Simulation summary

TASK run on near-interface oxygen vacancy in a-HfO2/a-InGaZn4O7, 0.9 Å into the amorphous InGaZn4O7 from interface 2 (remark: one site in one model; the glass itself may hold the carrier; a nearby site is lower; a lower state of another sort isn't counted; a lower structure may be missing; the same calculation in HSE06 missed its lab check) finished: (+2/+1) charge transition level above the VBM of amorphous InGaZn4O7 = 0.42 eV
HISS run on oxygen vacancy with 2 incorporated hydrogen atoms near the interface of amorphous Al2O3 on amorphous InGaZn4O7, 1.0 Å into the amorphous InGaZn4O7 from interface 1 (remark: one site in one model; one charge is only metastable; the glass itself may hold the carrier; the same calculation in HSE06 missed its lab check) finished: (+2/0) charge transition level above the VBM of amorphous InGaZn4O7 = 3.56 eV